In the lab, undoped ZnS (4H, P63mc) shows a band gap of 3.85 eV. A Co-on-Zn substitution (Co_Zn) (site 2 of 2) in 4H-zinc monosulfide [No. 186] (1/16 substitution) was studied in r2SCAN, where its calculated widest gap near the Fermi level equals 1.698 eV and its calculated gap between filled and empty levels equals 1.698 eV.